Calculated properties

B2GP-PLYP-D3(BJ)//ωB97X-D3(BJ) predicts that gaseous CuCl(PMe3) (name: chloro(trimethylphosphine)copper) (remark: not checked against measurements; the double hybrid and the other functionals disagree) has an adiabatic ionisation potential (AIP) of 9.26 eV.

r2SCAN-D4//ωB97X-D3(BJ) gives gaseous AlH(iPr) (name: hydrido(isopropyl)aluminium) an adiabatic ionisation potential (AIP) of 6.59 eV.

B2GP-PLYP-D3(BJ)//ωB97X-D3(BJ) gives gaseous FeCp(SiH3)(CO) (name: carbonyl(cyclopentadienyl)(silyl)iron) (remark: not checked against measurements; spin-contaminated; a ground state's spin is unsure) an adiabatic ionization energy (rearranged cation) of 6.89 eV.

B2GP-PLYP-D3(BJ)//ωB97X-D3(BJ) predicts that gaseous Co(CO)(NO)(PH3) (name: carbonyl(nitrosyl)(phosphine)cobalt) (remark: not checked against measurements) has an adiabatic ionisation potential (AIP) of 6.68 eV, a vertical electron affinity (VEA) of 0.44 eV, an adiabatic EA of 0.96 eV and a VDE of the anion of 1.17 eV.